First-principles data

With DFT (PBEsol), we obtain for GaAg₂Sr (R3̄m) (+1.6% axial strain along [11̄00] at fixed cross-section) a theoretical band gap of 0.00 eV.
With DFT (PBEsol), we obtain for AgSn2Sb (R3m) a bulk modulus of 59 GPa.